Computed values

Calculations on LiW2O6 (Fm-3m, cubic) with DFT-PBE yield a computed band-gap energy of 0.00 eV.